{"compound": "(10-10) NbMnP2 surface", "space_group": "P-3m1", "system": "5.6-Å-thick slab", "method": "PBEsol", "mean NN distance [Å]": 2.357, "slab thickness between the outermost nuclei [Å]": 4.920, "shortest interatomic contact [Å]": 2.329}
{"compound": "ZrTiSi2", "system": "(100) film, about 7 Å thick (on the ordered crystal's own axes), with Ta for the outermost Ti", "method": "PBEsol", "mean NN distance [Å]": 2.497, "separation of the outermost nuclei along the surface normal [Å]": 5.803, "nearest-neighbour separation between a substitutional atom and the host film [Å]": 2.483}